Simulation summary

[r2SCAN+rVV10] PtAg2Br6 (R-3): electron effective mass for density of states calculations = 5.03 m₀, effective electron mass m_n* in the direction of lowest mass = 1.29 m₀, largest principal value of the conduction-band effective mass tensor = 1.90 m₀, CB to CB+1 separation ΔE at the CBM k-point = 0.44 eV, valence-band DOS effective mass = 7.96 m₀, minimum eigenvalue of the hole effective-mass tensor = 2.14 m₀
[r2SCAN+rVV10, at 0 K, by one route] NaTmTi2O6 (Pmn21): spontaneous polarization = 22.3 μC/cm²